Computed values

With r2SCAN meta-GGA, we obtain for the WAlBaNaO₆ (210) surface (space group P4₂/mmc, tetragonal) a surface energy σ of 1.1 J m⁻². Calculations on the CoYC (001) surface (space group P4₂/mmc, tetragonal) with r2SCAN meta-GGA yield a surface energy σ of 2.2 J m⁻².